Calculated properties

crystal, space group, system, functional, remark, result
Rb2WBr6, Fm-3m, "(111) surface, 6.0 Å film", optB88-vdW, -, average DOS within approximately ±0.2 eV of the Fermi level 1.377 states/eV per atom
(110)-oriented ordered Sr0.5Ca2.5Zn2 surface, P4/mmm, 7.8 Å thick film, DFT-HSE06, -, average DOS within approximately ±0.2 eV of the Fermi level 0.716 states/eV per atom
V2W, P-3m1, -, DFT-PBEsol, -, average DOS within approximately ±0.2 eV of the Fermi level 1.207 states/eV per atom; Fermi velocity averaged over the Fermi surface 3.454 10⁵ m/s; Voigt–Reuss–Hill shear modulus 60.91 GPa; Young's modulus (Voigt–Reuss–Hill average) 168.3 GPa; second-order elastic constant C11 309.4 GPa; second-order elastic constant C12 198.5 GPa
(110)-oriented Nb8Ir surface, I4/mmm, 13.7 Å thick film, DFT-HSE06, -, average DOS within approximately ±0.2 eV of the Fermi level 0.716 states/eV per atom
(100)-oriented NiSbAs surface, Pmn2_1, 9.3 Å thick film, DFT (LDA), -, average DOS within approximately ±0.2 eV of the Fermi level 0.462 states/eV per atom
(001)-oriented MgNi4As2 surface, P4_2/mnm, 5.5 Å thick film, DFT-PBEsol, -, average DOS within approximately ±0.2 eV of the Fermi level 0.824 states/eV per atom
(010)-oriented CeCoC2 surface, Cc, 7.8 Å thick film, DFT-HSE06, -, average DOS within approximately ±0.2 eV of the Fermi level 0.410 states/eV per atom
Y3Au2Ge4, C2/m, -, DFT-r2SCAN, -, average DOS within approximately ±0.2 eV of the Fermi level 0.366 states/eV per atom
Ca2Ag, -, "(10-10) slab, ≈7-Å-thick layer", optB86b-vdW, -, average DOS within approximately ±0.2 eV of the Fermi level 0.904 states/eV per atom
(001)-oriented Ti4In2C surface, I4_1/amd, 12.7 Å thick film, DFT-PBEsol, -, average DOS within approximately ±0.2 eV of the Fermi level 1.000 states/eV per atom
PdCu3, -, "(100) slab, ≈7-Å-thick layer", DFT-r2SCAN, -, average DOS within approximately ±0.2 eV of the Fermi level 0.325 states/eV per atom
CaPtP, P-6m2, -, v2-sregTM, -, average DOS within approximately ±0.2 eV of the Fermi level 0.391 states/eV per atom; Fermi velocity averaged over the Fermi surface 7.010 10⁵ m/s
Nb5Cr4Fe, P4/mmm, -, r2SCAN+rVV10, -, average DOS within approximately ±0.2 eV of the Fermi level 0.810 states/eV per atom; spin polarization near E_F -41.07 %; maximum local spin moment 1.662 μ_B
dizirconium silicide (Zr2Si), P-62m, "(10-10) facet, 19.0 Å thick film", DFT-r2SCAN, -, average DOS within approximately ±0.2 eV of the Fermi level 0.748 states/eV per atom
Ti3In3Al2, P-62m, -, DFT-HSE06, -, average DOS within approximately ±0.2 eV of the Fermi level 0.615 states/eV per atom
RuPtNi2Al2, -, "(110) film, about 8 Å thick, with Ge for the outermost Al", DFT-PBEsol, -, average DOS within approximately ±0.2 eV of the Fermi level 0.941 states/eV per atom
(110)-oriented TiNb2Mo surface, F-43m, 6.8 Å thick film, DFT-r2SCAN, -, average DOS within approximately ±0.2 eV of the Fermi level 1.330 states/eV per atom
Ca2In3, Fdd2, "(100) surface, 10.8 Å film", r2SCAN+rVV10+SOC, -, average DOS within approximately ±0.2 eV of the Fermi level 0.597 states/eV per atom
Ca2Pd3, Cmce, -, DFT-HSE06, -, average DOS within approximately ±0.2 eV of the Fermi level 0.216 states/eV per atom
ZrNbGa, P4/nmm, -, GAM, -, average DOS within approximately ±0.2 eV of the Fermi level 0.781 states/eV per atom
MgV4AlC2, P-6m2, -, EV93, -, average DOS within approximately ±0.2 eV of the Fermi level 0.614 states/eV per atom
CaIrO3, -, "(001) film, about 10 Å thick", DFT-HSE06, -, average DOS within approximately ±0.2 eV of the Fermi level 0.350 states/eV per atom
Hf2Co2In, -, "(100) film, about 7 Å thick (on the ordered crystal's own axes)", DFT-PBEsol, -, average DOS within approximately ±0.2 eV of the Fermi level 0.799 states/eV per atom
(11-20)-oriented NiAs-type niobium monosulfide surface, -, 4.9 Å thick film, DFT-HSE06, doubtful, average DOS within approximately ±0.2 eV of the Fermi level 0.618 states/eV per atom